compound & symmetry & system & theory & remark & max. displacement of host atoms [Å] \\
\hline
Zr2IrNi3Si4 & No. 115 & neutral interstitial hydrogen atom (H_i), 40-atom host supercell & DFT-r2SCAN & - & 0.122 \\
ordered Mg0.25Cd0.5Zn0.25Se & No. 6 & neutral interstitial hydrogen atom (H_i), 32-atom host supercell & DFT-HSE06 & - & 0.654 \\
Sr2PtAuN & No. 123 & neutral native gold interstitial (Au_i), 30-atom host supercell & DFT-r2SCAN & - & 0.707 \\
Cr2AgS4 & No. 141 & neutral interstitial helium atom (He_i), 28-atom host supercell & DFT-r2SCAN & doubtful: the cell, or its vacuum, may be too small for this result & 0.802 \\
Tl2CO3 & No. 12 & neutral native oxygen interstitial (O_i), 36-atom host supercell & DFT-r2SCAN & - & 0.317 \\
Sn2Si5CGe6 & No. 1 & neutral native silicon interstitial (Si_i), 28-atom host supercell & DFT-PBEsol & - & 1.065 \\
BaCdOPo & No. 186 & neutral native barium interstitial (Ba_i), 32-atom host supercell & DFT-r2SCAN & - & 0.346 \\
Na2Fe2OSe2 & No. 139 & neutral native iron interstitial (Fe_i), 35-atom host supercell & DFT-PBEsol & - & 0.372 \\
Mg2In3MnS8 & No. 166 & neutral native sulfur interstitial (S_i), 28-atom host supercell & DFT-r2SCAN & - & 0.953 \\
La7Ir3 & No. 186 & neutral native iridium interstitial (Ir_i), 40-atom host supercell & DFT-r2SCAN & - & 0.118 \\
Cu6InO8Cl & No. 225 & neutral interstitial helium atom (He_i), 32-atom host supercell & DFT-r2SCAN & - & 0.623 \\
Nb3WAl2C2 & No. 156 & neutral interstitial nitrogen atom (N_i), 32-atom host supercell & DFT-r2SCAN & - & 0.113 \\
NiAgAl3 & R3m & neutral Ni-on-Al antisite (next to 3 Ni), 35-atom cell & DFT-r2SCAN & - & 0.151 \\
CaMnOS & No. 36 & neutral sulfur-site vacancy (VS), 32-atom host supercell & DFT-HSE06 & not the ground state & 0.306 \\
Pt5Ag3 & Cm & neutral O interstitial, 32-atom cell & DFT-r2SCAN & - & 0.326 \\
ordered Ag3In0.5Al0.5 & No. 148 & neutral native indium interstitial (In_i), 32-atom host supercell & DFT-r2SCAN & - & 1.892 \\
SnSi5 & No. 156 & neutral tin-site vacancy (VSn) (site 2 of 2), 36-atom host supercell & DFT-r2SCAN & - & 2.274 \\
CsTlBr2 & No. 166 & neutral native thallium interstitial (Tl_i), 28-atom host supercell & DFT-r2SCAN & - & 1.561 \\
Mn2AuC & P63/mmc & neutral N interstitial, 32-atom cell & DFT-r2SCAN & - & 0.340 \\
ScPt5P & P4/mmm & neutral Sc-on-Pt antisite (11-fold site), 28-atom cell & DFT-r2SCAN & - & 0.139 \\
KVS2O8 & No. 12 & neutral native vanadium interstitial, 36-atom host supercell & DFT-r2SCAN & - & 0.452 \\
Sc6C2PSe3 & No. 2 & neutral native scandium interstitial (Sc_i), 36-atom host supercell & DFT-r2SCAN & - & 0.566 \\
KZnB3O6 & No. 2 & neutral native zinc interstitial (Zn_i), 44-atom host supercell & DFT-HSE06 & - & 0.537 \\
Pd4Ga3Ge & No. 146 & neutral interstitial boron atom (B_i), 32-atom host supercell & DFT-r2SCAN & - & 0.301 \\
WO3 & No. 113 & neutral interstitial copper atom (Cu_i), 32-atom host supercell & DFT-r2SCAN & - & 0.193 \\
Hf5NiSb3 & No. 193 & neutral interstitial nitrogen atom (N_i), 36-atom host supercell & DFT-r2SCAN & - & 0.387 \\
LiH2SeI & No. 51 & neutral native lithium interstitial (Li_i), 40-atom host supercell & DFT-r2SCAN & - & 1.292 \\
Ga4Al4N5As3 & No. 8 & neutral aluminum-site vacancy (VAl) (next to 4 N), 32-atom host supercell & DFT-PBEsol & - & 2.426 \\
YInSe3 & No. 156 & neutral selenium-site vacancy (VSe) (next to 1 In), 35-atom host supercell & r2SCAN+D3(BJ) & - & 1.048 \\
NpAl2 & No. 227 & neutral interstitial nitrogen atom (N_i), 24-atom host supercell & DFT-PBEsol & - & 0.484 \\
TiMn2Pt & No. 123 & neutral interstitial hydrogen atom (H_i), 32-atom host supercell & DFT-r2SCAN & - & 0.066 \\
FrRb2Ag3As2 & R-3m & neutral F interstitial, 32-atom cell & DFT-r2SCAN & - & 0.220 \\